At the DFT (r2SCAN) level, YbCuIn$_{2}$ (Cmcm, #63) (remark: doubtful) shows an average DOS within approximately ±0.2 eV of the Fermi level of 2.095 states/eV per atom.
At the hybrid DFT (HSE06) level, HfWN (P4/nmm, #129) shows an average volume per atom of 13.2 Å³ per atom.